Calculated properties

* ScMo intermetallic in P4/nmm: r²SCAN+rVV10 magnetic moment per atom 0.00 μ_B/atom
* erbium nickel silicide Er2Ni3Si5 in Ibam: r²SCAN (remark: 4f moments left out) magnetic moment per atom 0.00 μ_B/atom
* Bi2Se2S in Pnma: HSE06+D3 magnetic moment per atom 0.00 μ_B/atom
* B2 YMg in Pm-3m: r²SCAN magnetic moment per atom 0.00 μ_B/atom
* barium platinum germanide BaPt5Ge12 in C2/m: r²SCAN magnetic moment per atom 0.00 μ_B/atom
* Ce2Co3Ru in R-3m: r²SCAN magnetic moment per atom 0.00 μ_B/atom
* Sc4Pt3Cu intermetallic in Pm: r²SCAN magnetic moment per atom 0.00 μ_B/atom
* magnesium zirconium nitride Mg4ZrN4 in P-1: r²SCAN magnetic moment per atom 0.00 μ_B/atom